Simulation summary

DFT-r2SCAN run on monoclinic ZrO₂ (space group #14), (Cl_O–Sr_Zr) defect complex, defect charge +3, O site with CN = 3, host d(O–Zr) = 2.05–2.16 Å (remark: such values missed their lab check) finished: initial-state ΔEB(O 1s) w.r.t. perfect crystal (one atom at r = 3.4 Å from defect center, higher-valued of 2 site types at this r) = 1.12 eV, ΔEB(O 1s) relative to the perfect crystal (initial state, mean of 2 atoms 3.9 Å from the defect centre) = 1.17 eV, O 1s binding energy shift relative to defect-free bulk in the initial-state approximation (single atom 4.7 Å from the defect centre) = 0.81 eV, O 1s binding energy shift relative to defect-free bulk in the initial-state approximation (single atom 5.7 Å from the defect centre) = 0.87 eV
DFT-r2SCAN run on alpha-Al₂O₃, (C_O–Hf_Al) defect complex, charge state +1 (remark: such values missed their lab check) finished: O 1s binding energy shift relative to defect-free bulk in the initial-state approximation (single atom 2.1 Å from the defect centre) = 0.17 eV, O 1s binding energy shift relative to defect-free bulk in the initial-state approximation (single atom 2.2 Å from the defect centre) = 0.53 eV, O 1s binding energy shift relative to defect-free bulk in the initial-state approximation (single atom 2.3 Å from the defect centre) = 0.59 eV, O 1s binding energy shift relative to defect-free bulk in the initial-state approximation (single atom 2.4 Å from the defect centre) = 0.75 eV, O 1s binding energy shift relative to defect-free bulk in the initial-state approximation (single atom 2.5 Å from the defect centre) = 1.81 eV, O 1s binding energy shift relative to defect-free bulk in the initial-state approximation (single atom 2.9 Å from the defect centre) = 0.22 eV
DFT-r2SCAN run on ordered Hf₀.₅Zr₀.₅O₂ (space group #7), (Ga_Hf–Ga_Hf) defect complex, polar orthorhombic, layer-by-layer Hf/Zr ordering on (001), defect charge -2 (remark: such values missed their lab check) finished: O 1s binding energy shift relative to defect-free bulk in the initial-state approximation (single atom 4.9 Å from the defect centre) = -0.17 eV
DFT-r2SCAN run on rhombohedral LaAlO₃, point defect Sc_Al, charge state 0 (remark: such values missed their lab check) finished: ΔEB(O 1s) relative to the perfect crystal (initial state, mean of 6 atoms 2.0 Å from the defect centre) = -0.02 eV, O 1s binding energy shift relative to defect-free bulk in the initial-state approximation (single atom 4.4 Å from the defect centre) = -0.06 eV
DFT-r2SCAN run on alpha-quartz GeO2 (space group P3121), vacancy of O next to a vacancy of O, charge 0 (remark: such values missed their lab check) finished: O 1s EB(defective) − EB(pristine), initial state only, single atom, 3rd highest value of 3 kinds of site at 3.8 Å from the defect centre = -0.15 eV, O 1s BE(defective) − BE(pristine), initial state only, single atom, 2nd highest value of 3 kinds of site at 3.8 Å from the defect centre = -0.04 eV, initial-state O 1s BE shift vs. pristine bulk (one atom at 3.8 Å from the defect center, highest-valued of 3 distinct environments there) = 0.06 eV, O 1s binding energy shift relative to defect-free bulk in the initial-state approximation (single atom 4.4 Å from the defect centre) = -0.20 eV, O 1s binding energy shift relative to defect-free bulk in the initial-state approximation (single atom 5.1 Å from the defect centre) = 0.11 eV
DFT-r2SCAN run on baddeleyite-type HfO₂, (Si_Hf–Cuᵢ) defect complex, charge state -1 (remark: such values missed their lab check) finished: initial-state ΔEB(O 1s) w.r.t. perfect crystal (one atom at r = 2.5 Å from defect center, higher-valued of 2 site types at this r) = 0.33 eV, O 1s binding energy shift relative to defect-free bulk in the initial-state approximation (single atom 3.1 Å from the defect centre) = 0.06 eV, O 1s binding energy shift relative to defect-free bulk in the initial-state approximation (single atom 3.9 Å from the defect centre) = -0.22 eV, O 1s binding energy shift relative to defect-free bulk in the initial-state approximation (single atom 4.0 Å from the defect centre) = -0.52 eV, O 1s binding energy shift relative to defect-free bulk in the initial-state approximation (single atom 4.6 Å from the defect centre) = -0.38 eV
DFT-r2SCAN run on cubic Y₂O₃ (space group #206), (Ge_Y–Oᵢ) defect complex, defect charge +1, Y site with CN = 6, host d(Y–O) = 2.25–2.33 Å (remark: such values missed their lab check) finished: O 1s binding energy shift relative to defect-free bulk in the initial-state approximation (single atom 2.7 Å from the defect centre) = -0.28 eV, O 1s binding energy shift relative to defect-free bulk in the initial-state approximation (single atom 3.6 Å from the defect centre) = 0.23 eV, ΔEB(O 1s) relative to the perfect crystal (initial state, mean of 2 atoms 3.9 Å from the defect centre) = 0.15 eV
DFT-r2SCAN run on cubic Sc₂O₃ (space group #206), (F_O–V_Sc) defect complex, charge state -2, at the Sc site with 6 O neighbors at 2.12 Å (remark: such values missed their lab check) finished: ΔEB(O 1s) relative to the perfect crystal (initial state, mean of 2 atoms 2.4 Å from the defect centre) = -1.02 eV, ΔEB(O 1s) relative to the perfect crystal (initial state, mean of 2 atoms 2.8 Å from the defect centre) = -1.13 eV, initial-state O 1s ΔBE referenced to the defect-free host (1 atom, distance to defect center 3.2 Å, algebraic minimum over 2 nonequivalent sites at that distance) = -0.36 eV, initial-state ΔEB(O 1s) w.r.t. perfect crystal (one atom at r = 3.2 Å from defect center, higher-valued of 2 site types at this r) = -0.28 eV, initial-state O 1s ΔBE referenced to the defect-free host (1 atom, distance to defect center 3.4 Å, algebraic minimum over 2 nonequivalent sites at that distance) = -0.44 eV, initial-state ΔEB(O 1s) w.r.t. perfect crystal (one atom at r = 3.4 Å from defect center, higher-valued of 2 site types at this r) = -0.34 eV
DFT-r2SCAN run on c-In₂O₃, (N_O–Ti_In) defect complex, defect charge 0, In site with CN = 6, host d(In–O) = 2.13–2.23 Å (remark: such values missed their lab check) finished: O 1s binding energy shift relative to defect-free bulk in the initial-state approximation (single atom 2.2 Å from the defect centre) = 0.04 eV, O 1s binding energy shift relative to defect-free bulk in the initial-state approximation (single atom 2.3 Å from the defect centre) = -0.20 eV, O 1s binding energy shift relative to defect-free bulk in the initial-state approximation (single atom 2.4 Å from the defect centre) = 0.11 eV, O 1s binding energy shift relative to defect-free bulk in the initial-state approximation (single atom 2.5 Å from the defect centre) = 0.08 eV, O 1s binding energy shift relative to defect-free bulk in the initial-state approximation (single atom 3.2 Å from the defect centre) = -0.25 eV, O 1s binding energy shift relative to defect-free bulk in the initial-state approximation (single atom 3.5 Å from the defect centre) = -0.10 eV
DFT-r2SCAN run on antiferrodistortive SrTiO₃, (La_Sr–V_Ti) defect complex, charge state -3 (remark: such values missed their lab check) finished: O 1s BE(defective) − BE(pristine), initial state only, 2-atom mean for the lower-valued of 2 kinds of site at 1.7 Å from the defect centre = -0.45 eV, initial-state ΔEB(O 1s) w.r.t. perfect crystal (one atom at r = 1.7 Å from defect center, higher-valued of 2 site types at this r) = -0.41 eV, O 1s binding energy shift relative to defect-free bulk in the initial-state approximation (single atom 3.1 Å from the defect centre) = 0.04 eV, O 1s BE(defective) − BE(pristine), initial state only, 3-atom mean for the lower-valued of 2 kinds of site at 3.2 Å from the defect centre = -0.55 eV, oxygen 1s initial-state chemical shift in binding energy, referenced to the perfect lattice and averaged over the 2 atoms in the higher-valued of 2 distinct sets lying 3.2 Å from the centre of the defect = 0.04 eV, O 1s binding energy shift relative to defect-free bulk in the initial-state approximation (single atom 3.4 Å from the defect centre) = -0.11 eV
DFT-r2SCAN run on hexagonal La2O3 (space group P-3m1), Al on La's site next to Sr on La's site, charge -1 (remark: such values missed their lab check) finished: initial-state ΔEB(O 1s) w.r.t. perfect crystal (one atom at r = 4.3 Å from defect center, higher-valued of 2 site types at this r) = -0.20 eV, O 1s binding energy shift relative to defect-free bulk in the initial-state approximation (single atom 4.8 Å from the defect centre) = -0.05 eV, O 1s binding energy shift relative to defect-free bulk in the initial-state approximation (single atom 5.3 Å from the defect centre) = -0.38 eV
DFT-r2SCAN run on hafnon (HfSiO₄), (Si_Hf–Si_Hf) defect complex, charge state 0 (remark: such values missed their lab check) finished: ΔEB(O 1s) relative to the perfect crystal (initial state, mean of 2 atoms 1.3 Å from the defect centre) = -0.17 eV, ΔEB(O 1s) relative to the perfect crystal (initial state, mean of 2 atoms 2.4 Å from the defect centre) = 0.28 eV, O 1s BE(defective) − BE(pristine), initial state only, 2-atom mean for the lower-valued of 2 kinds of site at 2.8 Å from the defect centre = -1.29 eV, oxygen 1s initial-state chemical shift in binding energy, referenced to the perfect lattice and averaged over the 2 atoms in the higher-valued of 2 distinct sets lying 2.8 Å from the centre of the defect = 0.84 eV, ΔEB(O 1s) relative to the perfect crystal (initial state, mean of 2 atoms 3.4 Å from the defect centre) = 0.27 eV, O 1s BE(defective) − BE(pristine), initial state only, 2-atom mean for the lower-valued of 2 kinds of site at 3.7 Å from the defect centre = -1.01 eV
DFT-r2SCAN run on rutile TiO₂, point defect Pt_Ti, charge state 0 (remark: such values missed their lab check) finished: ΔEB(O 1s) relative to the perfect crystal (initial state, mean of 6 atoms 2.0 Å from the defect centre) = 0.41 eV, ΔEB(O 1s) relative to the perfect crystal (initial state, mean of 4 atoms 3.5 Å from the defect centre) = -0.02 eV, ΔEB(O 1s) relative to the perfect crystal (initial state, mean of 3 atoms 3.6 Å from the defect centre) = -0.03 eV